Simulation summary

hybrid DFT (HSE06) predicts that interstitial S in Ag2TeS3 (Cc) has a transition level above valence band (+1/0) of 0.58 eV, a transition level below conduction band (+1/0) of 1.69 eV, a transition level above valence band (0/-1) of 1.72 eV, a transition level below conduction band (0/-1) of 0.55 eV, a transition level above valence band (-1/-2) of 2.16 eV and a transition level below conduction band (-1/-2) of 0.11 eV.
r2SCAN+rVV10 gives wurtzite GaSb(10-10) surface (P6_3mc, no. 186) (GaSb-terminated, with GaSb beneath) a surface energy of 0.59 J/m².